First-principles data

We ran dielectric-dependent r²SCAN hybrid on r²SCAN geometries on interstitial He at the 30° Shockley partial in Si (space group Fd-3m) (Burgers vector 1/6⟨112⟩, line along ⟨110⟩, glide plane (111), core structure: glide set, with its core atoms paired along the line, one defect per 15.4 Å of line) (remark: the same calculation in r2SCAN missed its lab check) and found that its defect–dislocation interaction energy at defect charge q = 0, with attraction counted as positive is 0.71 eV. We ran HSE06 on r²SCAN geometries on the As vacancy at the Ga core of the Frank partial of vacancy type in GaAs (space group F-43m) (Burgers vector 1/3⟨111⟩, line along ⟨110⟩, fault plane (111), lowest core structure found, one defect per 16.0 Å of line) (remark: the same calculation in r2SCAN missed its lab check in Si; includes the potential of a charged line, which depends on the cell; may include the metastable core's own relaxation) and found that its dislocation binding energy for a Fermi level 0.1 eV above the valence band maximum, positive if attractive is 1.08 eV and its dislocation binding energy for a Fermi level 1.22 eV above the valence band maximum, positive if attractive is 2.06 eV. We ran dielectric-dependent r²SCAN hybrid on r²SCAN geometries on interstitial Na at the Si core of the basal 90° Shockley partial in SiC (space group P63mc) (4H polytype, Burgers vector 1/3⟨1-100⟩, line along ⟨11-20⟩, glide plane (0001), core structure: glide set, with the single-period reconstruction, one defect per 12.3 Å of line) (remark: the same calculation in r2SCAN missed its lab check in Si; the clean core has a lower form, which was corrected for) and found that its defect–dislocation interaction energy at defect charge q = +1, with attraction counted as positive is 1.93 eV. We ran r2SCAN meta-GGA on interstitial H at the Al core of the 90° Shockley partial in AlAs (space group F-43m) (Burgers vector 1/6⟨112⟩, line along ⟨110⟩, glide plane (111), core structure: glide set, with the double-period reconstruction, one defect per 16.1 Å of line) (remark: this method missed its lab check in Si; includes the potential of a charged line, which depends on the cell) and found that its segregation energy from the bulk (charge state -1) to the dislocation core (charge state +1), Fermi level at mid-gap, sign chosen so that positive means attraction is 2.12 eV and its defect–dislocation interaction energy at defect charge q = +1, with attraction counted as positive is 2.31 eV. When S on Ge's site at the 30° Shockley partial in Ge (space group Fd-3m) (Burgers vector 1/6⟨112⟩, line along ⟨110⟩, glide plane (111), core structure: glide set, with its core atoms paired along the line, one defect per 16.1 Å of line) is calculated with dielectric-dependent r²SCAN hybrid on r²SCAN geometries (remark: the same calculation in r2SCAN missed its lab check in Si; an electronic state is unsure), the segregation energy from the bulk (charge state +1) to the dislocation core (charge state 0), Fermi level at mid-gap, sign chosen so that positive means attraction is 1.20 eV. We ran RPBE on PBEsol geometries on In_W at a ⟨100⟩-type edge dislocation in W (space group Im-3m, cubic) (⟨100⟩(011) slip system, dislocation line along ⟨011⟩, one defect every 8.9 Å along the dislocation) (remark: the same calculation in r2SCAN missed its lab check) and found that its binding energy to the dislocation (positive = attractive) is 1.68 eV. We ran r2SCAN meta-GGA on S_Zn at the perfect screw dislocation in ZnS (space group F-43m, cubic) (Burgers vector 1/2⟨110⟩, line along ⟨110⟩, core structure: shuffle set, in the middle of a six-membered ring, one defect per 15.2 Å of line) (remark: this method missed its lab check in Si; the core shifts or is rebuilt, so it depends on the defects' spacing) and found that its segregation energy from the bulk (charge state 0) to the dislocation core (charge state -2), Fermi level at mid-gap, sign chosen so that positive means attraction is 2.44 eV, its defect–dislocation interaction energy at defect charge q = +1, with attraction counted as positive is 1.85 eV, its defect–dislocation interaction energy at defect charge q = 0, with attraction counted as positive is 1.99 eV, its defect–dislocation interaction energy at defect charge q = -1, with attraction counted as positive is 2.10 eV and its defect–dislocation interaction energy at defect charge q = -2, with attraction counted as positive is 3.05 eV. When substitutional Pd on the Nb site at the 1/2⟨111⟩ edge dislocation in Nb (space group Im-3m, cubic) (b = 1/2⟨111⟩, line direction ⟨112⟩, slip plane (110), defect spacing of 8.0 Å along the line) is calculated with RPBE on PBEsol geometries (remark: the same calculation in r2SCAN missed its lab check in other metals), the binding energy to the dislocation (positive = attractive) is 0.16 eV.